Ru<sub>3</sub>Ge (P6<sub>3</sub>/mmc, hexagonal) / MS-PBEl / density of states within about 0.2 eV of the Fermi level 1.437 states/eV per atom
Mg<sub>2</sub>Sc<sub>2</sub>Li (I4/mmm, tetragonal), biaxially strained by +3% in the (100) plane / MVS (remark: doubtful: the average over energy may be far from the value at the Fermi level itself, and can even change the other way) / density of states within about 0.2 eV of the Fermi level 0.770 states/eV per atom
Li<sub>4</sub>Ag<sub>3</sub> (I4/mmm, tetragonal) / AM05 / density of states within about 0.2 eV of the Fermi level 0.313 states/eV per atom
ordered Ta<sub>0.5</sub>Nb<sub>0.5</sub>Mo (Pmmm, orthorhombic), (010) plane strained biaxially by -3%, remaining dimensions unchanged / SOGGA / density of states within about 0.2 eV of the Fermi level 0.581 states/eV per atom / mean Fermi velocity 7.674 10⁵ m/s / energy relative to the unstrained cell 53.78 meV/atom / mean in-plane stress, positive in tension -18.61 GPa
NbWMoCo<sub>5</sub> (Amm2, orthorhombic) / DFT-PBEsol / density of states within about 0.2 eV of the Fermi level 1.030 states/eV per atom / spin polarisation near the Fermi level 6.89 % / shear modulus (Hill average) 110.1 GPa / Young's modulus (Hill average) 290.7 GPa / largest spin moment on one atom 0.468 μB / Poisson's ratio (Hill average) 0.320
W3CoNi4 (P4/mmm) / SCAN / density of states within about 0.2 eV of the Fermi level 0.735 states/eV per atom / spin polarisation near the Fermi level -20.31 % / largest spin moment on one atom 1.863 μB
WAlO<sub>4</sub> (Cmmm, orthorhombic), uniaxial strain ε = -1.5% along [010] / DFT-HSE06 / density of states within about 0.2 eV of the Fermi level 0.057 states/eV per atom / energy relative to the unstrained cell 2.796 meV/atom / uniaxial stress, positive in tension -6.106 GPa
TaTe<sub>2</sub> (Fmm2, orthorhombic) / r2SCAN+D3(BJ) / density of states within about 0.2 eV of the Fermi level 0.843 states/eV per atom / mean Fermi velocity 2.834 10⁵ m/s
Pt<sub>7</sub>Pd (Fm-3m, cubic) / TM / density of states within about 0.2 eV of the Fermi level 1.834 states/eV per atom
La<sub>2</sub>NBi (P4/nmm, tetragonal) / DFT-HSE06 / density of states within about 0.2 eV of the Fermi level 0.048 states/eV per atom
CaAuCdGe2 (I-4m2), on the lattice of BaAuCdGe2 / DFT-PBEsol / density of states within about 0.2 eV of the Fermi level 0.249 states/eV per atom
Sr<sub>2</sub>Zn<sub>3</sub>Ga<sub>4</sub>Pb (P-4m2, tetragonal), uniaxial strain ε = -0.8% along [110] / DFT-r2SCAN / density of states within about 0.2 eV of the Fermi level 0.321 states/eV per atom / energy relative to the unstrained cell 0.490 meV/atom / uniaxial stress, positive in tension -0.638 GPa
Pd<sub>2</sub>AgSn<sub>6</sub> (C2/m, monoclinic) / DFT-PBEsol / density of states within about 0.2 eV of the Fermi level 0.365 states/eV per atom
MgHg2Te3 (P-3m1) / DFT-PBEsol / density of states within about 0.2 eV of the Fermi level 0.520 states/eV per atom
RhPt<sub>3</sub>Pd<sub>2</sub> (P4/mmm, tetragonal) / DFT-PBEsol / density of states within about 0.2 eV of the Fermi level 1.831 states/eV per atom
Pd<sub>2</sub>TeSe<sub>6</sub> (P-31m, trigonal) / DFT-PBEsol (remark: doubtful) / density of states within about 0.2 eV of the Fermi level 0.425 states/eV per atom
CdIrF<sub>6</sub> (R-3, rhombohedral), constrained to the HgIrF<sub>6</sub> lattice / DFT-PBEsol / density of states within about 0.2 eV of the Fermi level 0.869 states/eV per atom / spin polarisation near the Fermi level -97.91 % / shear modulus (Hill average) 13.46 GPa / Young's modulus (Hill average) 33.43 GPa / elastic constant C11 31.57 GPa / elastic constant C12 6.73 GPa
Y3CoZn2 (P4/mmm), at 3 GPa / WC (remark: doubtful: the average over energy may be far from the value at the Fermi level itself, and can even change the other way) / density of states within about 0.2 eV of the Fermi level 0.765 states/eV per atom
Fe<sub>2</sub>ZnSn<sub>4</sub> (R-3m, rhombohedral) / DFT-HSE06 (remark: not the ground state) / density of states within about 0.2 eV of the Fermi level 0.368 states/eV per atom / spin polarisation near the Fermi level -12.17 % / largest spin moment on one atom 2.721 μB
InGaAsSb (P4/mmm, tetragonal) / OFR2 / density of states within about 0.2 eV of the Fermi level 0.557 states/eV per atom / mean Fermi velocity 8.046 10⁵ m/s
Mg<sub>4</sub>MnPd<sub>5</sub> (P4/mmm, tetragonal) / PBEsol+SOC (remark: not the ground state; doubtful) / density of states within about 0.2 eV of the Fermi level 0.337 states/eV per atom
W<sub>8</sub>Re (I4/mmm, tetragonal) / SCAN+rVV10 / density of states within about 0.2 eV of the Fermi level 0.556 states/eV per atom
NbS (P-6m2, hexagonal), biaxially strained by +1.5% in the (0001) plane / optB88-vdW / density of states within about 0.2 eV of the Fermi level 0.676 states/eV per atom / mean Fermi velocity 5.202 10⁵ m/s / energy relative to the unstrained cell 6.692 meV/atom / mean in-plane stress, positive in tension 4.199 GPa
NbNi<sub>3</sub> (P6<sub>3</sub>/mmc, hexagonal) / OFR2 / density of states within about 0.2 eV of the Fermi level 0.562 states/eV per atom